Crystal  Symmetry  Functional  Density of states within about 0.4 eV of the Fermi level [states/eV per atom]
HfTi3Al2C2  P3m1, no. 156  hybrid DFT (HSE06)  0.260